Calculated properties

formula	system	functional	remark	result
amorphous SiO2 with 4.1 OH per nm²	reaction Mo(CO)6 → Mo(CO)5* + CO, 1.45 nm² cell, gas at 10 Pa	transition-state theory on optB88-vdW//r2SCAN+rVV10	r2SCAN+rVV10 missed its lab check on sticking probabilities; one patch of a glass that a learned potential made; the slab has a lower form	Arrhenius activation energy of the reaction from the adsorbed state at 250 °C 1.08 eV; log10 of the rate constant from the adsorbed state in s⁻¹ at 250 °C 2.9; log10 of the rate constant of the reverse reaction in s⁻¹ at 250 °C 9.4; log10 of the reactive sticking probability at 250 °C -6.6
amorphous Si<sub>3</sub>N<sub>4</sub> with 4.3×10¹⁴ cm⁻² NH<sub>2</sub> and 4.3×10¹⁴ cm⁻² NH	reaction N-H* + HfCp(NMe2)3 → N-Hf(C5H5)(NMe2)2* + HNMe2 (HfCp(NMe2)3 = (cyclopentadienyl)tris(dimethylamido)hafnium) at a full inhibitor layer of butanoic acid (bound by nPrCOOH + NH2* → C4H7O2* + NH3; 4.3 per nm²), lateral cell area 1.16 nm², under 10 Pa of gas	transition-state theory on HSE06-D3(BJ)//r2SCAN+rVV10	not checked against measurements; from a constrained structure, not a true saddle; its edge-sharing tetrahedra may be unusually reactive; one patch of a glass that a learned potential made; the slab has a lower form; with estimated vibrations	Arrhenius activation energy of the reaction from the adsorbed state at 250 °C 5.73 eV; log10 of the rate constant from the adsorbed state in s⁻¹ at 250 °C -44.2; log10 of the reactive sticking probability at 250 °C -56.1
clean Ru(0001)	reaction [C4H9S]* + TiCl4 → Cl* + [C4H9S]TiCl3 at a full inhibitor layer of butanethiol (bound by BuSH → C4H9S* + ½ H2; 5.7 per nm²), lateral cell area 1.57 nm², under 10 Pa of gas	transition-state theory on r2SCAN+rVV10	not checked against measurements; from a constrained structure, not a true saddle; the top may be a constrained point on the way into the layer; with estimated vibrations	Arrhenius activation energy of the reaction from the adsorbed state at 250 °C 2.46 eV; log10 of the first-order pre-exponential factor for reaction of the adsorbed species in s⁻¹ at 250 °C 12.1; log10 of the rate constant from the adsorbed state in s⁻¹ at 250 °C -11.7; log10 of the reactive sticking probability at 250 °C -22.6
bare TiN(100)	reaction [C4H7O]* + Mo(PhEt)2 → [C4H7O]Mo(PhEt)* + PhEt (Mo(PhEt)2 = bis(ethylbenzene)molybdenum) at a full inhibitor layer of butanal (bound by butanal → C4H7O* + ½ H2; 5.6 per nm²), less one molecule per cell,, 1.78 nm² cell, gas at 10 Pa	transition-state theory on optB88-vdW//r2SCAN+rVV10	not checked against measurements; from a constrained structure, not a true saddle; the true top may be higher; with estimated vibrations	Arrhenius activation energy of the reaction from the adsorbed state at 250 °C 1.35 eV; log10 of the rate constant from the adsorbed state in s⁻¹ at 250 °C -0.2; log10 of the reactive sticking probability at 250 °C -13.5